1. clean MgO(100) surface, ligand transfer O* + BBr3 → O-BBr2* + Br*, which hands Br to a top Mg atom (originally bonded to 5 O), A = 1.41 nm² per surface cell: r2SCAN+rVV10 (remark: the saddle may be that of another motion) Bader atomic charge of the reacting magnesium atom in the transition-state structure 1.75 e, Bader atomic charge of the reacting oxygen atom in the transition-state structure -1.72 e, Bader atomic charge of the reacting boron atom in the transition-state structure 1.96 e, Bader atomic charge of the reacting bromine atom in the transition-state structure -0.87 e